Compound, Space group, Method, Remark, Highest phonon wavenumber at q = 0 (without LO–TO splitting) [cm⁻¹]
Ti7Nb3, No. 12, PET-OMat-S (machine-learned potential), without LO-TO splitting, 220
BaMgAsH, No. 129, BEEF-vdW, without LO-TO splitting, 792
Mg3Ag3Zn2, No. 71, DFT-PBEsol, without LO-TO splitting, 272
Ti4WCo3, No. 123, MACE-MPA-0 (machine-learned potential), without LO-TO splitting, 312